Calculated properties

TiFe (Pm-3m), at 4 GPa by DFT-PBE (remark: doubtful) => density of electronic states g(E) within roughly 0.2 eV on either side of the Fermi level 0.276 states/eV per atom
La2AuGe3Si3 (Amm2, #38), under 1 GPa by DFT-PBEsol => V/N 20.8 Å³ per atom